Calculated properties

## the reaction Cu(dmap)2(g) + 2 [Al(CH3)2Cl]2(g) → Cu(s) + 2 Al(dmap)(CH3)2(g) + 2 Al(CH3)Cl2(g) + 2 CH3(g), dmap: 1-dimethylamino-2-propoxide
optB88-vdW//rev-vdW-DF2 results
remark: this method missed its lab check, putting depositions too far uphill
ΔE_rxn (electronic): 1.73 eV
reaction Gibbs energy at 200 °C with all gaseous species at partial pressures of 1 bar: -0.72 eV
reaction Gibbs energy at 300 °C with all gaseous species at partial pressures of 1 bar: -1.17 eV
reaction Gibbs energy at 400 °C with all gaseous species at partial pressures of 1 bar: -1.62 eV

## reaction NiCp(NO)(g) + 3/2 chd(g) → Ni(s) + 3/2 C6H6(g) + CpH(g) + 1/2 N2(g) + H2O(g), chd: 1,3-cyclohexadiene
r2SCAN+rVV10//rev-vdW-DF2 results
remark: this method missed its lab check, putting depositions too far uphill
ΔE_rxn (electronic): -2.83 eV
reaction Gibbs energy at 200 °C with all gaseous species at partial pressures of 1 bar: -3.90 eV
reaction Gibbs energy at 300 °C with all gaseous species at partial pressures of 1 bar: -4.10 eV
reaction Gibbs energy at 400 °C with all gaseous species at partial pressures of 1 bar: -4.31 eV

## the reaction Ir(hfac)(CO)2(g) + 5/2 CH3OH(g) → Ir(s) + 5/2 CHCF(g) + 2 CO2(g) + 5/2 HCHO(g) + 7/2 HF(g), hfac: hexafluoroacetylacetonate
r2SCAN+rVV10//rev-vdW-DF2 results
remark: this method missed its lab check, putting depositions too far uphill
ΔE_rxn (electronic): 8.50 eV
reaction Gibbs energy at 200 °C with all gaseous species at partial pressures of 1 bar: 2.77 eV
reaction Gibbs energy at 300 °C with all gaseous species at partial pressures of 1 bar: 1.70 eV
reaction Gibbs energy at 400 °C with all gaseous species at partial pressures of 1 bar: 0.63 eV

## reaction Ru(acac)3(g) + 7/3 BH3(g) → Ru(s) + 7/3 BH2OC(CH3)(CHC(CH3)(O))(g) + 4/3 C2H4(g) + 2/3 CO2(g) + 5/6 H2(g), acac: acetylacetonate
RPBE//rev-vdW-DF2 results
remark: this method missed its lab check, putting depositions too far uphill
ΔE_rxn (electronic): -4.56 eV
reaction Gibbs energy at 200 °C with all gaseous species at partial pressures of 1 bar: -5.83 eV
reaction Gibbs energy at 300 °C with all gaseous species at partial pressures of 1 bar: -6.09 eV
reaction Gibbs energy at 400 °C with all gaseous species at partial pressures of 1 bar: -6.35 eV

## the reaction Zr(CH3)2Cp2(g) + 2/3 Si3H8(g) → ZrSi2(s) + CpH(g) + 7/2 C2H4(g) + 2/3 H2(g)
rev-vdW-DF2 results
remark: this method missed its lab check, putting depositions too far uphill
ΔE_rxn (electronic): 0.81 eV
reaction Gibbs energy at 200 °C with all gaseous species at partial pressures of 1 bar: -1.35 eV
reaction Gibbs energy at 300 °C with all gaseous species at partial pressures of 1 bar: -1.82 eV
reaction Gibbs energy at 400 °C with all gaseous species at partial pressures of 1 bar: -2.27 eV